Calculations on a sheet of CdHgI4 with LDA yield a valence band maximum below the vacuum level of 6.22 eV.

With SevenNet-l3i5 (machine-learned potential), we obtain for monoclinic B₄CoNdNi₂ (Pm, monoclinic) a G_VRH of 74.34 GPa, an aggregate Young's modulus Y (VRH) of 194.4 GPa, a νH of 0.308, a longitudinal wave speed cL in a polycrystal of 6.136 km s⁻¹, a transverse acoustic velocity vT in polycrystalline form of 3.233 km s⁻¹ and a ΘD (elastic) of 489.7 K.

Calculations on trigonal ordered AlP₀.₅As₀.₅ (P3m1, trigonal) (+1.5% biaxial strain in the (0001) plane) with HSE06@PBE yield a calculated minimum direct band gap of 2.774 eV.

With PBE, we obtain for monoclinic MoNi₂Pt₂Ti (C2/m, monoclinic) (+2% biaxial strain in the (001) plane) a cell parameter a of 8.966 Å, a unit cell dimension b of 2.816 Å, a c lattice constant of 7.414 Å, a ρ of 12.59 g cm⁻³, an average nearest-neighbour interatomic distance of 2.639 Å and a minimum first-shell distance around Ti of 2.711 Å.

Calculations on CsCl-type AlRh (on the lattice of FeRh) with PBE yield an average nearest-neighbour interatomic distance of 2.606 Å and an average distance from the Al site to its 8 nearest neighbors of 2.606 Å.

With MACE-MPA-0 (machine-learned potential), we obtain for NaBiTe2 (I41/amd) a volume of 33.1 Å³/atom.

Calculations on Mn2CoPd (P4/mmm) (+2% uniaxial strain along [001]) with PBEsol yield a cell parameter a of 2.902 Å, a c lattice constant of 6.123 Å, a ρ of 8.863 g cm⁻³, an average nearest-neighbour interatomic distance of 2.521 Å, a minimum first-shell distance around Co of 2.479 Å and a maximum distance from Co to its first-shell neighbors of 2.479 Å.

With PBEsol, we obtain for tetragonal AlAs₂Sc (I4₁/amd, tetragonal) an enthalpy of formation of -0.72 eV atom⁻¹.